First-principles data

## Ca<sub>2</sub>La<sub>5</sub>Si<sub>2</sub> [Cmce, No. 64]
r2SCAN meta-GGA results
mean atoms-in-molecules (AIM) charge on Ca: 0.44 e
mean atoms-in-molecules (AIM) charge on La: 0.49 e
mean atoms-in-molecules (AIM) charge on Si: -1.66 e

## Sc6Ag2Al [Immm]
r2SCAN meta-GGA results
mean atoms-in-molecules (AIM) charge on Sc: 1.10 e
mean atoms-in-molecules (AIM) charge on Ag: -2.06 e
mean atoms-in-molecules (AIM) charge on Al: -2.47 e

## β-YAl<sub>3</sub> [R-3m, No. 166]
r2SCAN meta-GGA results
mean atoms-in-molecules (AIM) charge on Y: 1.37 e
mean atoms-in-molecules (AIM) charge on Al: -0.46 e

## Ba8Ag2Ge [Cm]
r2SCAN meta-GGA results
mean atoms-in-molecules (AIM) charge on Ba: 0.71 e
mean atoms-in-molecules (AIM) charge on Ag: -1.74 e
mean atoms-in-molecules (AIM) charge on Ge: -2.20 e

## KCe2NbO6 [C2/m]
r²SCAN+U results
mean atoms-in-molecules (AIM) charge on K: 0.84 e
mean atoms-in-molecules (AIM) charge on Ce: 2.15 e
mean atoms-in-molecules (AIM) charge on Nb: 2.71 e
mean atoms-in-molecules (AIM) charge on O: -1.31 e

## CaZr4(PO4)6 [R-3]
r2SCAN meta-GGA results
mean atoms-in-molecules (AIM) charge on Ca: 1.71 e
mean atoms-in-molecules (AIM) charge on Zr: 2.82 e
mean atoms-in-molecules (AIM) charge on P: 3.92 e
mean atoms-in-molecules (AIM) charge on O: -1.52 e

## Cu<sub>3</sub>Nb<sub>2</sub>O<sub>8</sub> [P-1, No. 2]
r²SCAN+U results
mean atoms-in-molecules (AIM) charge on Cu: 1.28 e
mean atoms-in-molecules (AIM) charge on Nb: 2.77 e
mean atoms-in-molecules (AIM) charge on O: -1.17 e

## Ca<sub>3</sub>Ga<sub>4</sub>Al<sub>7</sub> [C2/m, No. 12]
r2SCAN meta-GGA results
mean atoms-in-molecules (AIM) charge on Ca: 1.31 e
mean atoms-in-molecules (AIM) charge on Ga: -1.95 e
mean atoms-in-molecules (AIM) charge on Al: 0.55 e

## Ni3(BO3)2 [Pnnm]
r²SCAN+U results
mean atoms-in-molecules (AIM) charge on Ni: 1.37 e
mean atoms-in-molecules (AIM) charge on B: 2.41 e
mean atoms-in-molecules (AIM) charge on O: -1.49 e

## W<sub>2</sub>CoIr<sub>9</sub> [P4/mmm, No. 123]
r2SCAN meta-GGA results
mean atoms-in-molecules (AIM) charge on W: 1.38 e
mean atoms-in-molecules (AIM) charge on Co: 0.64 e
mean atoms-in-molecules (AIM) charge on Ir: -0.38 e

## C4H11BBrF4N [P21/m]
r²SCAN+rVV10 results
mean atoms-in-molecules (AIM) charge on C: 0.22 e
mean atoms-in-molecules (AIM) charge on H: 0.11 e
mean atoms-in-molecules (AIM) charge on B: 2.52 e
mean atoms-in-molecules (AIM) charge on N: -1.04 e
mean atoms-in-molecules (AIM) charge on Br: -0.06 e
mean atoms-in-molecules (AIM) charge on F: -0.87 e

## RbCuMgS2 [Cmme]
r²SCAN+rVV10 results
mean atoms-in-molecules (AIM) charge on Rb: 0.83 e
mean atoms-in-molecules (AIM) charge on Cu: 0.30 e
mean atoms-in-molecules (AIM) charge on Mg: 1.66 e
mean atoms-in-molecules (AIM) charge on S: -1.39 e

## Np(P<sub>2</sub>S<sub>6</sub>)<sub>2</sub> [I4<sub>1</sub>/a, No. 88]
r2SCAN meta-GGA results
mean atoms-in-molecules (AIM) charge on Np: 2.09 e
mean atoms-in-molecules (AIM) charge on P: 1.62 e
mean atoms-in-molecules (AIM) charge on S: -0.71 e

## eta-Mn<sub>3</sub>N<sub>2</sub>
r2SCAN meta-GGA results
mean atoms-in-molecules (AIM) charge on Mn: 1.07 e
mean atoms-in-molecules (AIM) charge on N: -1.61 e

## Cs<sub>2</sub>YScTe<sub>4</sub> [P2/m, No. 10]
r²SCAN+rVV10 results
mean atoms-in-molecules (AIM) charge on Cs: 0.75 e
mean atoms-in-molecules (AIM) charge on Y: 1.87 e
mean atoms-in-molecules (AIM) charge on Sc: 1.73 e
mean atoms-in-molecules (AIM) charge on Te: -1.28 e

## Zn<sub>2</sub>FeRh<sub>3</sub>O<sub>8</sub> [R-3m, No. 166]
r²SCAN+U results
mean atoms-in-molecules (AIM) charge on Zn: 1.34 e
mean atoms-in-molecules (AIM) charge on Fe: 1.91 e
mean atoms-in-molecules (AIM) charge on Rh: 1.36 e
mean atoms-in-molecules (AIM) charge on O: -1.08 e